Computed values

When the Ga vacancy at the As core of the 90° Shockley partial in GaAs (F-43m) (Burgers vector 1/6⟨112⟩, line along ⟨110⟩, glide plane (111), core structure: glide set, with the double-period reconstruction, one defect per 16.0 Å of line) is calculated with r²SCAN (remark: this method missed its lab check in Si; includes the potential of a charged line, which depends on the cell), the segregation energy from the bulk (charge state -2) to the dislocation core (charge state -3), Fermi level at mid-gap, sign chosen so that positive means attraction is 1.85 eV, the defect–dislocation binding energy for q = -1, positive for attraction is 1.82 eV, the defect–dislocation binding energy for q = -2, positive for attraction is 1.44 eV and the defect–dislocation binding energy for q = -3, positive for attraction is 1.90 eV.

We ran r²SCAN on Lomer edge dislocation with an La interstitial in Si (Fd3̄m, No. 227) (Burgers vector 1/2⟨110⟩, line along ⟨110⟩, glide plane (001), core structure: 5/7 ring, one defect per 15.4 Å of line) (remark: this method missed its lab check; the clean core has a lower form, which was corrected for; the crystal between the cell's cores is strongly sheared) and found that its defect–dislocation binding energy at EF = EV + 0.21 eV, positive for attraction is 3.97 eV and its defect–dislocation binding energy at EF = EV + 0.54 eV, positive for attraction is 3.99 eV.

We ran r2SCAN on PBEsol geometries on interstitial helium atom at the 1/2⟨111⟩ edge dislocation in Mo (Im3̄m, No. 229) (Burgers vector b = 1/2⟨111⟩, ξ = ⟨112⟩, glide on (110), linear defect density of 1 per 7.7 Å) (remark: this method missed its lab check in other metals) and found that its dislocation binding energy Eb (Eb > 0 means attraction) is 2.22 eV.

We ran HSE06 on r2SCAN geometries on Ni on Si's site at the Si core of the basal 90° Shockley partial in SiC (P63mc) (4H polytype, Burgers vector 1/3⟨1-100⟩, line along ⟨11-20⟩, glide plane (0001), core structure: glide set, with the double-period reconstruction, one defect per 12.3 Å of line) (remark: the same calculation in r2SCAN missed its lab check in Si) and found that its defect–dislocation binding energy at EF = EV + 0.6 eV, positive for attraction is 3.30 eV and its defect–dislocation binding energy at EF = EV + 2.91 eV, positive for attraction is 1.31 eV.

We ran r2SCAN on PBEsol geometries on interstitial He at the 1/2⟨111⟩ screw dislocation in W (Im-3m) (Burgers vector 1/2⟨111⟩, line along ⟨111⟩, one defect per 8.2 Å of line) (remark: this method missed its lab check) and found that its dislocation binding energy Eb (Eb > 0 means attraction) is 1.34 eV.

When Se_N at the perfect basal screw dislocation in GaN (gallium nitride) (P6₃mc, No. 186) (Burgers vector 1/3⟨11-20⟩, line along ⟨11-20⟩, core structure: shuffle set, in the middle of a six-membered ring, one defect per 12.7 Å of line) is calculated with r²SCAN (remark: this method missed its lab check in Si), the defect–dislocation binding energy for q = +1, positive for attraction is 1.14 eV.

When substitutional Mo (Cu site) at the 1/2⟨110⟩ dislocation of 60° character in Cu (Fm3̄m, No. 225) (Burgers vector b = 1/2⟨110⟩, ξ = ⟨110⟩, glide on (111), linear defect density of 1 per 7.6 Å) is calculated with RPBE on PBEsol geometries (remark: the same calculation in r2SCAN missed its lab check), the dislocation binding energy Eb (Eb > 0 means attraction) is 0.10 eV.

When oxygen interstitial at the 60-degree dislocation with a 1/2⟨110⟩ Burgers vector in Rh (Fm3̄m, No. 225) (Burgers vector b = 1/2⟨110⟩, ξ = ⟨110⟩, glide on (111), linear defect density of 1 per 8.0 Å) is calculated with RPBE on PBEsol geometries (remark: the same calculation in r2SCAN missed its lab check in other metals), the dislocation binding energy Eb (Eb > 0 means attraction) is 1.23 eV.